Computed values

Q: What does r²SCAN+U give for a (010)-oriented surface of CoO₈W₂Y (#2) (on: cation)?
A: The adsorption energy for NH₃ bound to a cationic metal or metalloid centre is -1.20 eV.

Task: estimate the r²SCAN+rVV10 result for CsKS (P4/nmm).
Answer: ΔHf -1.28 eV/atom